YRuCu in No. 74 by r2SCAN+SOC => density of electronic states g(E) within roughly 0.2 eV on either side of the Fermi level 0.587 states/eV per atom
La₂PdCuGe₂ in No. 187, external pressure of 6 GPa by r²SCAN => density of electronic states g(E) within roughly 0.2 eV on either side of the Fermi level 0.581 states/eV per atom